DFT results

Q: What does r²SCAN give for BaGd2ZnO5 (Pnma)?
A: The mean Bader basin volume (Ba) is 23.3 Å³, the mean Bader basin volume (Gd) is 14.0 Å³, the mean Bader basin volume (Zn) is 9.6 Å³ and the mean Bader basin volume (O) is 13.5 Å³.